formula; case; theory; remark; ¹¹⁵In isotropic hyperfine coupling constant [MHz]; ¹¹⁵In A-tensor principal value (smallest by absolute value) [MHz]; middle eigenvalue of the In-115 hyperfine matrix (ordered by magnitude) [MHz]; ¹¹⁵In A-tensor principal value (largest by absolute value) [MHz]
amorphous InGaZnO4 of low density (5.24 g/cm³); "In atom (neighbours O at 2.04, 2.09, 2.10, 2.11 and 2.26 Å; nearest metal Zn at 2.85 Å; 6.44 Å from the defect) at an O vacancy holding one H (charge 0; as H on metal; the missing O was bonded to 2 Ga and 2 Zn; nearest metals Ga at 1.7 Å, Zn at 2.5 Å, Ga at 2.9 Å, In at 3.3 Å and Zn at 3.5 Å)"; HSE06 on r²SCAN geometries; "not checked against measurements; a learned potential made the glass; this method's Ga and In couplings were 30 to 70% too small in two measured radicals; the isotropic part lacks core polarization; this form is never the stable one in HSE06"; 61.1; 57.3; 58.2; 67.6